Simulation summary

When Mn3Ga (space group P63/mmc, hexagonal) (at p = 6 GPa) is calculated with rMGGAC (remark: not the ground state; doubtful: the cells may be in different spin or electronic states, so their differences needn't come from the stated change), the net magnetization is 1.78 μ_B/atom. In the lab, Mn3Ga (D022, I4/mmm) at ambient pressure shows a saturation moment per atom of 0.26 μB.
We ran HSE12 on ScInSe3 (space group P21/m, monoclinic) and found that its calculated smallest valence-to-conduction band gap at the same k-point is 2.133 eV.
When Pb6STe5 (space group C2/m, monoclinic) is calculated with GGA-PBEsol, the volume per atom is 31.8 Å³ per atom.
We ran HSE on In6Al3GaP10 (space group Pm, monoclinic) (under biaxial strain of -4.5% in the (100) plane, other dimensions fixed) and found that its calculated electronic band gap is 1.60 eV.
We ran GGA-PBEsol on GeSiC3 (space group Imm2, orthorhombic) (at p = 7.5 GPa) and found that its volume per atom is 9.6 Å³ per atom.
We ran HSE on LiMgAg2Au3 (space group C2, monoclinic) and found that its electronic DOS in a window of about ±0.2 eV centered on the Fermi energy is 0.204 states/eV per atom.
We ran HISS+SOC on Sr2Cu2BiSb (space group P-4m2) (on the lattice of Ca2Cu2BiSb) and found that its electronic DOS in a window of about ±0.4 eV centered on the Fermi energy is 0.038 states/eV per atom.
We ran RPA@r2SCAN on BeMnO2 (space group I-42d, tetragonal) (remark: not the ground state; doubtful: it includes the strain energy of another functional's geometry) and found that its formation energy is -2.41 eV atom⁻¹.
When Na4SrTe2F2 (space group P4/mmm) is calculated with optB88-vdW, the effective mass of electrons is 0.37 m_0.
When LaYTa2O8 (space group C2, monoclinic) is calculated with MACE-MPA-0 (machine-learned potential), the volume per atom is 13.3 Å³ per atom.
We ran GGA-PBEsol on Ga8N4P2SbAs (space group Cm, monoclinic) and found that its electronic DOS in a window of about ±0.4 eV centered on the Fermi energy is 0.146 states/eV per atom.
We ran SevenNet-0 (machine-learned potential) on Zr3IrCoNiAl3 (space group P-6, hexagonal) and found that its incompressibility is 130 GPa.